Computed values

When anatase-phase TiO2 in which 4 Mg and 8 Sb replace Ti atoms in a cell of 12 formula units (space group Cm, lowest-energy configuration sampled, fully relaxed at zero pressure) is calculated with r2SCAN+rVV10 (remark: not checked against measurements), the effective coordination number of Mg is 5.9, the largest displacement of Mg from its ideal site is 0.11 Å and the largest displacement of O from its ideal site is 0.14 Å.